First-principles data

Pb4S3Te [Cm] was studied in PBE0@PBE, where its calculated Eg^dir equals 2.069 eV.
Within HSE06@PBE, AlGaAsSb [R3m, No. 160] is found to have a calculated Eg^dir of 0.843 eV.